DFT results

With DD-PBE0 on HSE06 geometries, we obtain for a N–Nb defect pair (N_O–Nb_Zr) in monoclinic ZrO2 (charge -1, spin 1/2, on the O site with 4 Zr at a mean 2.21 Å, about C1 symmetry, nucleus: N with 1 Nb at 2.04 Å and 3 Zr at 2.14 to 2.21 Å, part of the defect, 2.04 Å from the atom with the most spin) an isotropic ¹⁴N hyperfine coupling a of -2.49 MHz, an axial ¹⁴N hyperfine coupling b (A∥ = a + 2b) of 0.70 MHz, a quadrupole coupling eQVzz/h of ¹⁴N of -0.74 MHz and a net spin on the atom (in its Voronoi cell) of 0.009 electrons.